crystal, case, functional, ⁶⁷Zn electric quadrupole coupling e²qQ/h [MHz], local spin population from Voronoi analysis [electrons]
zinc oxide, "Li–Na defect pair (Li(Zn)–Na(Zn)), charge -1, spin 1/2, about C1 symmetry, nucleus: Zn with 4 O at 1.95 to 1.99 Å, 4.7 Å from the atom with the most spin", DD-PBE0 on HSE06 geometries, -5.57, 0.004